| crystal | symmetry | case | theory | remark | result |
|---|---|---|---|---|---|
| Zr2ZnC (zirconium zinc carbide) | No. 63 | (001) slab, 6.8 Å film | BEEF-vdW | - | work function 4.0 eV |
| AuAsO3 | No. 12 | (100) slab, 4.8 Å film | HISS+SOC | - | calculated smallest direct gap 2.920 eV |
| Zn6SSe5 | No. 146 | cadmium atom occupying a zinc lattice site (site 4 of 4), 1 in 24 | DD-RSH-CAM | - | calculated widest gap near the Fermi level 3.115 eV; calculated gap between filled and empty levels 3.115 eV |
| Pb3CdSn3Te7 (lead cadmium tin telluride) | No. 1 | neutral vacant tin site (site 2 of 3), 28-atom cell, from the pure elements | SOGGA | doubtful: it includes the strain energy of another functional's geometry | formation energy 1.5 eV |
| HfCo6Ge4Si2 | No. 149 | lead atom occupying a germanium lattice site (site 1 of 3), 1 in 12 | r²SCAN | - | lattice constant a 4.991 Å; lattice constant c 7.664 Å; mean distance from the doped site to its 6 nearest neighbours 2.519 Å; change in volume per atom 2.271 % |
| PdIn2 intermetallic | No. 70 | - | PBEsol | - | lowest optical phonon at the zone centre (negative if imaginary) 43.30 cm⁻¹ |
| HfFe4Ge6 | I-42m | - | r²SCAN | - | lattice constant a 6.071 Å; lattice constant c 8.653 Å; density 8.723 g/cm³; mean distance to the nearest neighbour 2.333 Å; shortest distance between two atoms 2.262 Å |
| Be2SeTe | I-42d | (110) surface, 5.7 Å film | HSE06 | - | electron affinity 4.0 eV |
| Mn2Pt10AsP | I4/mmm | - | HSE06 | - | magnetic moment 0.7 μB/atom |
| Hf2FeCu intermetallic | No. 123 | (110) slab, 8.8 Å film | r²SCAN | doubtful | surface energy 2.0 J/m2 |
| TiRhPtZn | I-4m2 | (100) surface, 6.0 Å film | PBEsol | - | surface energy 2.4 J/m2 |
| TaNbV2Ni12 intermetallic | No. 42 | - | MACE-MPA-0 (machine-learned potential) | - | volume 12 Å³/atom |
| TiNbSi (titanium niobium silicide) | No. 46 | - | HSE06 | doubtful: it includes the strain energy of another functional's geometry | energy of mixing from Ti2Si and Nb2Si in the I4/mcm structure -24.14 meV/atom |
| WHfTiS6 (tungsten hafnium titanium sulfide) | No. 149 | - | PBEsol | - | volume 19 Å³/atom |
| Tl2MnSiSe4 | No. 121 | neutral vacant silicon site, 32-atom cell, from the pure elements | HSE06 | not the ground state; doubtful: it includes the strain energy of another functional's geometry | formation energy 5.6 eV |
| orthorhombic LaTiO3 | - | (100) slab, 8.4 Å film | HISS | - | density of states within about 0.2 eV of the Fermi level 0.344 states/eV per atom |
| TlMnVBr6 (thallium manganese vanadium bromide) | No. 149 | neutral interstitial hydrogen atom, 27-atom cell, from the pure elements | r²SCAN+rVV10 | doubtful: it includes the strain energy of another functional's geometry | formation energy 0.2 eV |
| Ti3SiO | No. 63 | - | SevenNet-l3i5 (machine-learned potential) | without LO-TO splitting | highest zone-center phonon 436 cm-1 |
| chalcopyrite CuGaSe2 | I-42d | (110) surface, 4.0 Å film | r²SCAN | - | surface energy 0.4 J/m2 |
| Pb3Mn3P2TeO14 | No. 150 | neutral vacant oxygen site (site 1 of 3), 46-atom cell | HSE06 | not the ground state | calculated widest gap near the Fermi level 3.550 eV; calculated gap between filled and empty levels 3.550 eV; net spin moment of the cell 30 μB; largest spin moment on one atom 4.286 μB |
| BaVSn2F8 (barium vanadium tin fluoride) | No. 2 | - | HISS | - | calculated band gap 2.7 eV |
| ThS2 (thorium sulfide) | No. 225 | neutral vacant sulfur site, 48-atom cell | revPBE0 | - | calculated widest gap near the Fermi level 2.706 eV; calculated gap between filled and empty levels 1.264 eV |
| YTi2Rh2 intermetallic | No. 139 | (100) slab, 8.4 Å film | TM | doubtful: it includes the strain energy of another functional's geometry | surface energy 2.0 J/m2 |
| Pb3SeTe2 | C2/c | (010) surface, 20.2 Å film | HISS | - | calculated band gap 1.0 eV |